DFT results

DFT-LDA predicts that a V(Se)^{0} center (site 2 of 2) in Sn4S3Se2Te3 in No. 156 (36-atom cell) has a DOS near EF (about ±0.4 eV) of 0.294 states/eV per atom.

v2-sregTM predicts that a (11-20) film of Ti2O3 (titanium(III) oxide) (about 8 Å thick, with S for the outermost O) has a work function of 5.04 eV.

optB88-vdW predicts that Sr2Ir3PtGa4 in No. 115 has a DOS near EF (about ±0.4 eV) of 0.380 states/eV per atom.

r²SCAN predicts that a Mg(Ti) center in TiW7 in No. 229 (1 in 4) has a lattice constant a of 6.331 Å, a doped-site bond distance d_avg, averaged over the 8 nearest neighbours of 2.766 Å and an atomic volume change ΔΩ/Ω0 of 0.256 %.